An O atom (bonded to 1 Ga and 2 Zn; 3.02 Å from the defect) at an O vacancy (charge 0; the missing O was bonded to 2 Ga and 1 Zn; nearest metals Ga at 1.4 Å, Zn at 1.7 Å, Ga at 1.8 Å, Zn at 3.3 Å and Ga at 3.5 Å) in Ga-Zn-O in the amorphous phase (Ga:Zn at. ratio 2:1) was studied in r²SCAN (remark: not checked against measurements; a learned potential made the glass; with the core hole its sign may differ), where its initial-state O 1s binding-energy shift (relative to its element's mean in the defect-free film) equals -0.41 eV and its initial-state O 1s binding-energy shift (relative to the same atom without the defect) equals -0.02 eV.

An O atom (of a hydroxyl; neighbours Ga at 1.87 Å (which has 4 O), Ga at 2.26 Å (5 O), In at 2.32 Å (6 O); H at 0.993 Å; 0.99 Å from the defect) at interstitial H (charge +1; as a hydroxyl; nearest metals Zn at 2.3 Å, Zn at 2.4 Å, Ga at 2.4 Å, Ga at 2.5 Å and In at 3.0 Å) in amorphous mixed oxide of indium, gallium and zinc in the atomic proportions 2:3:1 was studied in r²SCAN (remark: not checked against measurements; a learned potential made the glass; without the cell's charged background, about 0.2 eV higher per unit of positive charge; with the core hole its sign may differ), where its initial-state O 1s binding-energy shift (relative to its element's mean in the defect-free film) equals 0.77 eV and its initial-state O 1s binding-energy shift (relative to the same atom without the defect) equals 1.33 eV.

An O atom (bonded to 1 In and 3 Zn; 3.40 Å from the defect) at an O vacancy holding one H (charge -1; as H on metal; the missing O was bonded to 1 In and 3 Zn; nearest metals Zn at 1.9 Å, Zn at 2.1 Å, Zn at 2.1 Å, In at 2.2 Å and Zn at 3.1 Å) in In-Zn-O in the amorphous phase (In:Zn at. ratio 1:3) was studied in r²SCAN (remark: not checked against measurements; a learned potential made the glass; it may ionize in a larger cell; metals trap two of the electrons, and in HSE06 such forms are almost never as stable as charge +1; without the cell's charged background, about 0.2 eV higher per unit of positive charge; with the core hole its sign may differ), where its initial-state O 1s binding-energy shift (relative to its element's mean in the defect-free film) equals -0.04 eV and its initial-state O 1s binding-energy shift (relative to the same atom without the defect) equals 0.10 eV.

Within r²SCAN, an O atom (bonded to 1 In and 2 Ga; 3.49 Å from the defect) at an O vacancy holding one H (charge +1; as H on metal; the missing O was bonded to 1 In and 2 Ga; nearest metals Ga at 1.8 Å, Ga at 1.9 Å, In at 2.4 Å, Ga at 3.2 Å and Ga at 3.5 Å) in amorphous mixed oxide of indium, gallium and zinc in the atomic proportions 1:4:1 (remark: not checked against measurements; a learned potential made the glass; without the cell's charged background, about 0.2 eV higher per unit of positive charge; with the core hole its sign may differ) is found to have an initial-state O 1s binding-energy shift (relative to its element's mean in the defect-free film) of 0.49 eV and an initial-state O 1s binding-energy shift (relative to the same atom without the defect) of 0.11 eV.

Within r²SCAN, an O atom (bonded to 1 In, 1 Ga and 1 Zn; 2.49 Å from the defect) at interstitial H (charge -1; as H on metal; nearest metals Zn at 1.6 Å, Zn at 1.8 Å, Ga at 2.5 Å, Zn at 3.1 Å and In at 3.2 Å) in amorphous mixed oxide of indium, gallium and zinc in the atomic proportions 1:3:6 (remark: not checked against measurements; a learned potential made the glass; usually not the lowest form at this charge; without the cell's charged background, about 0.2 eV higher per unit of positive charge; with the core hole its sign may differ) is found to have an initial-state O 1s binding-energy shift (relative to its element's mean in the defect-free film) of 0.13 eV and an initial-state O 1s binding-energy shift (relative to the same atom without the defect) of -0.12 eV.

Within r²SCAN, an O atom (bonded to 1 Ga and 3 Zn; 3.58 Å from the defect) at interstitial H (charge -1; as H on metal; nearest metals Zn at 1.7 Å, In at 1.9 Å, In at 2.7 Å, In at 3.3 Å and Ga at 3.3 Å) in amorphous mixed oxide of indium, gallium and zinc in the atomic proportions 5:1:3 (remark: not checked against measurements; a learned potential made the glass; usually not the lowest form at this charge; without the cell's charged background, about 0.2 eV higher per unit of positive charge; with the core hole its sign may differ) is found to have an initial-state O 1s binding-energy shift (relative to its element's mean in the defect-free film) of 0.33 eV and an initial-state O 1s binding-energy shift (relative to the same atom without the defect) of -0.01 eV.

Within r²SCAN, an O atom (bonded to 1 In and 2 Ga; 3.95 Å from the defect) at an O vacancy (charge +2; the missing O was bonded to 1 In and 2 Ga; nearest metals Ga at 2.4 Å, Ga at 2.6 Å, In at 2.6 Å, In at 3.0 Å and Ga at 3.1 Å) in In-Ga-O in the amorphous phase (In:Ga at. ratio 1:5) (remark: not checked against measurements; a learned potential made the glass; includes a lasting rearrangement of the glass; without the cell's charged background, about 0.2 eV higher per unit of positive charge; with the core hole its sign may differ) is found to have an initial-state O 1s binding-energy shift (relative to its element's mean in the defect-free film) of -0.05 eV and an initial-state O 1s binding-energy shift (relative to the same atom without the defect) of -0.69 eV.

Within r²SCAN, an O atom (bonded to 3 In and 1 Ga; 2.40 Å from the defect) at an O vacancy (charge +2; the missing O was bonded to 2 In, 1 Ga and 1 Zn; nearest metals In at 2.3 Å, In at 2.3 Å, Ga at 2.3 Å, Zn at 2.4 Å and Ga at 3.6 Å) in amorphous In-Ga-Zn oxide (In:Ga:Zn = 3:2:1) (remark: not checked against measurements; a learned potential made the glass; includes a lasting rearrangement of the glass; without the cell's charged background, about 0.2 eV higher per unit of positive charge; with the core hole its sign may differ) is found to have an initial-state O 1s binding-energy shift (relative to its element's mean in the defect-free film) of 0.56 eV and an initial-state O 1s binding-energy shift (relative to the same atom without the defect) of 0.26 eV.